When Si3O3N2 [Cmc21] is calculated with r2SCAN, the electronic permittivity by r2SCAN is 2.90.
When La3GdW6O23F [P1] is calculated with r2SCAN, the volume is 14.7 Å³/atom.
When Li2ScZrPd2 [P4mm] is calculated with r2SCAN (remark: the magnetic order is undecided), the magnetic moment is 0.00 μB/atom.
When Ag2SiAs2 [I-42d] is calculated with r2SCAN+rVV10, the density is 6.44 g/cm³, the energy above competing phases is 63 meV/atom and the cohesive energy is 3.46 eV/atom.